Simulation summary

Au4Cr (I4/m, tetragonal) by DFT (r2SCAN) (remark: not the ground state) => heat of formation -0.06 eV/atom
F4LaLu3S4 (Imm2, orthorhombic) by DFT (PBEsol) => heat of formation -2.91 eV/atom
Ag2HfIn (Fm-3m, cubic) by LDA+SOC (remark: doubtful: it includes the strain energy of another functional's geometry) => heat of formation -0.10 eV/atom
WTi3Si2Ge2 (Pmmm) by DFT (r2SCAN) => heat of formation -0.29 eV/atom